## tetragonal calcium palladium platinum germanide (CaPdPtGe2) in I-4m2, tetragonal
r²SCAN+SOC results
computed VBM–CBM gap: 0.0 eV

## monoclinic TlHfS2F(010) surface in P21/m, monoclinic, 7.3 Å thick layer
HSE12 results
electron affinity χ: 3.1 eV

## rhombohedral manganese platinum fluoride (MnPtF6) in R-3, rhombohedral
r²SCAN results
remark: not the ground state
highest spin magnetic moment among all atomic sites: 4.266 μ_B

## trigonal Al4P2AsSb(11-20) surface in P3m1, trigonal, 6.0 Å thick layer
PBEsol results
electron affinity χ: 4.6 eV

## orthorhombic lanthanum gallium silicide (La2GaSi5) in Amm2, orthorhombic
HSE06 results
mean atomic volume: 20 Å³/atom

## monoclinic NiAlCu3 intermetallic in Cm, monoclinic
PBEsol+DMFT results
largest long-lived d-shell local moment in the paramagnetic state: 0.091 μ_B
instantaneous d-shell moment (maximum over sites): 0.966 μ_B
quasiparticle mass enhancement: 1.207

## monoclinic In3Ga3Al4P6Sb4 in Cm, monoclinic
PBEsol results
enthalpy of formation: -0.2 eV/atom

## SnSi5C6 in Pmm2, neutral Si-on-C antisite (site 1 of 4), 48-atom cell
HSEsol results
computed max. energy gap near E_F: 0.718 eV
computed E_LUMO − E_HOMO: 0.718 eV

## tetragonal RbMnCl2Br in I4/mcm, tetragonal
PBEsol results
cell parameter a: 6.939 Å
c-axis lattice parameter: 10.64 Å

## tetragonal ytterbium nickel arsenide (YbNi4As2) in P42/mnm, tetragonal, (001) face, 5.5 Å thick layer
r²SCAN results
electron work function: 4.0 eV

## monoclinic tin platinum selenide (Sn2PtSe6) in C2/m, monoclinic
rVV10 results
remark: without LO-TO splitting
highest-frequency Γ mode without LO–TO splitting: 213 cm-1

## cubic Pt3Al intermetallic in Pm-3m, cubic, indium-on-platinum substitution, 1 of 24 replaced
r²SCAN results
substitution energy: -0.3 eV

## monoclinic K2CdSbH(100) surface in P21/m, monoclinic, 7.1 Å thick layer
r²SCAN results
E_vac − E_VBM: 2.0 eV

## Pt4Zn3Al in Fmmm
r²SCAN results
cell parameter a: 5.691 Å
lattice constant b: 5.694 Å
c-axis lattice parameter: 14.00 Å
D_calc: 14.69 g/cc
average nearest-neighbor distance ⟨d_NN⟩: 2.650 Å
average distance from Zn to its 12 nearest neighbors: 2.733 Å

## In2GaP2Sb in Imm2, (010) surface, 18.8 Å film
r²SCAN+D3(BJ) results
electron affinity χ: 3.8 eV

## Hf2Ni3CuAl2 in P3m1, (11-20) surface, 10.2 Å film
r²SCAN results
density of states N(E) averaged over approximately E_F ± 0.2 eV: 0.637 states/eV per atom

## tetragonal Ti2MoMn3 intermetallic in P4/mmm, tetragonal, (110) face, 6.2 Å thick layer
PBEsol results
magnetization M: 0.5 μB/atom

## monoclinic Ca4IrCu intermetallic in C2/c, monoclinic, (001) face, 10.6 Å thick layer
r²SCAN results
computed VBM–CBM gap: 0.0 eV

## In3AlSb4 in P3m1, neutral In-on-Al antisite, 32-atom cell
PBEsol results
computed E_LUMO − E_HOMO: 0.000 eV

## orthorhombic ordered GeS0.5Se0.5 in Pmc21, orthorhombic, 2D slab, 4L
PBE0@PBE results
remark: doubtful
electron affinity χ: 3.0 eV

## rhombohedral MgNi4Ga3 intermetallic in R-3m, rhombohedral, indium-on-gallium substitution (8-fold site), 1 of 12 replaced
r²SCAN+SOC results
remark: doubtful: it includes the strain energy of another functional's geometry
substitution energy: 0.8 eV

## orthorhombic iron iridium boride (FeIrB) in Fdd2, orthorhombic
r²SCAN+rVV10 results
remark: doubtful: it includes the strain energy of another functional's geometry
enthalpy of formation: -0.2 eV/atom

## Cu8Al, (100) film, about 8 Å thick ({110} on the underlying cubic axes), with Ag for the outermost Cu
r²SCAN results
remark: doubtful
density of states N(E) averaged over approximately E_F ± 0.2 eV: 0.295 states/eV per atom

## Ca2MgCu3Sn4 in C222, Li substituting for Cu (8-fold site), 1 in 9
r²SCAN results
remark: doubtful: it includes the strain energy of another functional's geometry
substitution energy: -0.6 eV

## rock-salt gallium phosphide(001) surface, 7.6 Å thick layer
PBEsol+D3(BJ) results
density of states N(E) averaged over approximately E_F ± 0.2 eV: 0.551 states/eV per atom

## monoclinic nickel iridium silicide (NiIr2Si2) in C2/m, monoclinic
BEEF-vdW results
density of states N(E) averaged over approximately E_F ± 0.4 eV: 0.473 states/eV per atom

## rhombohedral Mn2Fe5Co intermetallic in R3m, rhombohedral, (11-20) face, 3.6 Å thick layer
PBEsol results
remark: doubtful
surface energy γ: 3.2 J/m^2

## Sr2PtAl in R3m, (11-20) surface, 10.8 Å film
r²SCAN results
density of states N(E) averaged over approximately E_F ± 0.2 eV: 0.791 states/eV per atom

## monoclinic lanthanum yttrium oxide (LaYO4) in Cm, monoclinic, (010) face, 7.9 Å thick layer
r²SCAN results
computed VBM–CBM gap: 3.3 eV

## trigonal HfTiSSe3 in P3m1, trigonal, antimony-on-selenium substitution (site 6 of 6), 1 of 18 replaced
r²SCAN+D3(BJ) results
density of states N(E) averaged over approximately E_F ± 0.4 eV: 0.334 states/eV per atom

## tetragonal ScZrRuGa intermetallic in P4mm, tetragonal, cadmium-on-scandium substitution, 1 of 8 replaced
r²SCAN results
density of states N(E) averaged over approximately E_F ± 0.4 eV: 0.344 states/eV per atom

## monoclinic strontium gallium oxide (SrGa4O7) in C2/c, monoclinic, titanium-on-gallium substitution (site 1 of 2), 1 of 8 replaced
r²SCAN results
substitution energy: -2.1 eV